compound & symmetry & case & functional & remark & result \\
\hline
AgTlInAlF6 & F-43m & - & r2SCAN & - & E$_f$ -2.55 eV per atom \\
IBr$_3$Cl$_4$ & No. 6 & - & MVS & doubtful & hole effective mass (harmonic mean over directions) 0.581 mₑ \\
CeNiO3 & R-3c & - & PBEsol & - & average volume per atom 10.7 Å³ per atom \\
Pb$_4$S$_2$SeTe & No. 121 & - & MACE-MPA-0 (machine-learned potential) & - & average volume per atom 40.2 Å³ per atom \\
CaNaP & No. 216 & - & HSE06 & - & calculated minimum direct energy gap 2.784 eV \\
NbInTlCsTe$_4$ & No. 23 & - & LAK & doubtful & hole effective mass (harmonic mean over directions) 0.569 mₑ \\
Sr2HfS4 & I4/mmm & on the lattice of Ba2HfS4 & PBE0 & - & calculated minimum direct energy gap 2.566 eV \\
GaNiMg & No. 107 & - & PBEsol & without LO-TO splitting & highest phonon wavenumber at q = 0 (without LO–TO splitting) 303 cm^-1 \\